Calculated properties

| crystal | symmetry | case | method | density of states within about 0.2 eV of the Fermi level [states/eV per atom] |
|---|---|---|---|---|
| In2PSb | P3m1, trigonal | -1% equibiaxial strain in (0001) | SCAN | 0.030 |